DFT results

Q: What does r²SCAN give for Ba₂Mg₄AgSn₃ in P-4m2?
A: The formation energy is -0.49 eV atom⁻¹.

Q: What does r²SCAN give for Ba₂In(OH)₇ in C2/c?
A: The formation energy is -1.72 eV atom⁻¹.

Q: What does r²SCAN give for Pu3CSb in Pm-3m?
A: The formation energy is -0.65 eV atom⁻¹.

Q: What does r2SCAN+rVV10 give for C₂H₆AlCl₃Te in Pbcm?
A: The formation energy is -0.65 eV atom⁻¹.

Q: What does r2SCAN+U give for Fe₁₀O₁₁ in P-1?
A: The formation energy is -1.46 eV atom⁻¹.

Task: estimate the r²SCAN result for Sr₃Pt₂In₃ in C2/m.
Answer: formation energy -0.74 eV atom⁻¹

Q: What does r²SCAN give for LaScGa2Al2 in P-3m1?
A: The formation energy is -0.61 eV atom⁻¹.

Task: estimate the r²SCAN result for K₂BaCd₂O₄ in C2/m.
Answer: formation energy -1.62 eV atom⁻¹

Task: estimate the r²SCAN result for Tl₂CaSnO₆ in R3.
Answer: formation energy -1.62 eV atom⁻¹

Task: estimate the r²SCAN result for Y₃CuGa₃Sn₂ in P-62m.
Answer: formation energy -0.61 eV atom⁻¹

Q: What does r²SCAN give for La₂Mg₁₇ in R-3m?
A: The formation energy is -0.09 eV atom⁻¹.

Task: estimate the r²SCAN result for Ni₉Rh₂Cu in P4/mmm.
Answer: formation energy 0.02 eV atom⁻¹

Task: estimate the r²SCAN result for Pt₆AlGe in P4/mmm.
Answer: formation energy -0.49 eV atom⁻¹

Q: What does r²SCAN give for Fr₂KSmF₆ in Fm-3m?
A: The formation energy is -3.53 eV atom⁻¹.

Q: What does r²SCAN give for CaHf₂Zn₉ in R-3m?
A: The formation energy is -0.27 eV atom⁻¹.

Q: What does r²SCAN give for ScMgPd₄Ga₂ in R-3m?
A: The formation energy is -0.79 eV atom⁻¹.